r²SCAN gives Y2Pt4AuSi3 in #115 a 4d orbital population per Y atom (occupied states) of 2.0, a centre of gravity of the occupied Y 4d states with respect to the Fermi energy of -3.07 eV, a 5d orbital population per Pt atom (occupied states) of 9.0, a centre of gravity of the occupied Pt 5d states with respect to the Fermi energy of -4.24 eV, a 5d orbital population per Au atom (occupied states) of 9.6 and a centre of gravity of the occupied Au 5d states with respect to the Fermi energy of -4.95 eV.
r²SCAN predicts that Ba3Pt2Ga9 in #71 has a 4p orbital population per Ga atom (occupied states) of 2.3 and a centre of gravity of the occupied Ga 4p states with respect to the Fermi energy of -3.29 eV.
r²SCAN gives CaNi2Si in #59 a 3d orbital population per Ni atom (occupied states) of 9.0, a centre of gravity of the occupied Ni 3d states with respect to the Fermi energy of -2.13 eV, a 3p orbital population per Si atom (occupied states) of 3.5 and a centre of gravity of the occupied Si 3p states with respect to the Fermi energy of -3.69 eV.
r²SCAN gives CaPt2GeSi in P4/nmm a 3p orbital population per Si atom (occupied states) of 3.0 and a centre of gravity of the occupied Si 3p states with respect to the Fermi energy of -4.09 eV.
r2SCAN+rVV10 predicts that Tl3AmSe3 in #11 has a 4p orbital population per Se atom (occupied states) of 4.4 and a centre of gravity of the occupied Se 4p states with respect to the Fermi energy of -2.30 eV.
r²SCAN gives Ti3MoAu in #63 a 3d orbital population per Ti atom (occupied states) of 2.9, a centre of gravity of the occupied Ti 3d states with respect to the Fermi energy of -1.43 eV, a 4d orbital population per Mo atom (occupied states) of 5.7, a centre of gravity of the occupied Mo 4d states with respect to the Fermi energy of -1.65 eV, a 5d orbital population per Au atom (occupied states) of 9.4 and a centre of gravity of the occupied Au 5d states with respect to the Fermi energy of -5.88 eV.
r2SCAN+rVV10 gives RbAgCu2Cl4 in #23 a 4p orbital population per Rb atom (occupied states) of 6.0, a mean energy of the filled rubidium 4p states measured from the valence band edge of -10.52 eV, a 4d orbital population per Ag atom (occupied states) of 9.9, a mean energy of the filled silver 4d states measured from the valence band edge of -2.86 eV, a 3d orbital population per Cu atom (occupied states) of 9.8 and a mean energy of the filled copper 3d states measured from the valence band edge of -1.32 eV.
r²SCAN gives La2ScPt7P3 in #119 a 5d orbital population per Pt atom (occupied states) of 8.9, a centre of gravity of the occupied Pt 5d states with respect to the Fermi energy of -3.93 eV, a 3p orbital population per P atom (occupied states) of 3.6 and a centre of gravity of the occupied P 3p states with respect to the Fermi energy of -5.00 eV.
r²SCAN predicts that La2Pd3AgSn4 in P-4m2 has a 5d orbital population per La atom (occupied states) of 2.1, a centre of gravity of the occupied La 5d states with respect to the Fermi energy of -2.08 eV, a 4f orbital population per La atom (occupied states) of 0.1, a centre of gravity of the occupied La 4f states with respect to the Fermi energy of -1.56 eV, a 4d orbital population per Pd atom (occupied states) of 9.3 and a centre of gravity of the occupied Pd 4d states with respect to the Fermi energy of -3.35 eV.
r²SCAN gives LaAgAu2 in #225 a 5d orbital population per Au atom (occupied states) of 9.6 and a centre of gravity of the occupied Au 5d states with respect to the Fermi energy of -4.64 eV.
r²SCAN gives Mg5Ag6Al in #71 a 4d orbital population per Ag atom (occupied states) of 9.9, a centre of gravity of the occupied Ag 4d states with respect to the Fermi energy of -5.54 eV, a 3p orbital population per Al atom (occupied states) of 3.2 and a centre of gravity of the occupied Al 3p states with respect to the Fermi energy of -3.26 eV.
r²SCAN gives Ba2Au3In2 in C2/m a 5p orbital population per In atom (occupied states) of 2.3 and a centre of gravity of the occupied In 5p states with respect to the Fermi energy of -2.68 eV.
r2SCAN+rVV10 predicts that LiAgSnBr4 in #74 has a 4d orbital population per Ag atom (occupied states) of 9.9, a mean energy of the filled silver 4d states measured from the valence band edge of -2.12 eV, a 5s orbital population per Sn atom (occupied states) of 2.0, a mean energy of the filled tin 5s states measured from the valence band edge of -4.96 eV, a 5p orbital population per Sn atom (occupied states) of 1.4 and a 4p orbital population per Br atom (occupied states) of 5.5.
r2SCAN+rVV10 predicts that Na3Y2ScTe6 in #12 has a 4d orbital population per Y atom (occupied states) of 1.8, a 3d orbital population per Sc atom (occupied states) of 1.6, a mean energy of the filled scandium 3d states measured from the valence band edge of -2.04 eV, a 5s orbital population per Te atom (occupied states) of 1.7, a mean energy of the filled tellurium 5s states measured from the valence band edge of -10.41 eV and a 5p orbital population per Te atom (occupied states) of 4.8.
r²SCAN gives Bi2Zr2O7 in P21 a 2p orbital population per O atom (occupied states) of 5.0 and a mean energy of the filled oxygen 2p states measured from the valence band edge of -2.26 eV.
r2SCAN+U gives RbPu3O9 in #2 a 4p orbital population per Rb atom (occupied states) of 6.0, a centre of gravity of the occupied Rb 4p states with respect to the Fermi energy of -10.91 eV, a 6d orbital population per Pu atom (occupied states) of 1.5, a centre of gravity of the occupied Pu 6d states with respect to the Fermi energy of -4.24 eV, a 5f orbital population per Pu atom (occupied states) of 4.7 and a centre of gravity of the occupied Pu 5f states with respect to the Fermi energy of -2.47 eV.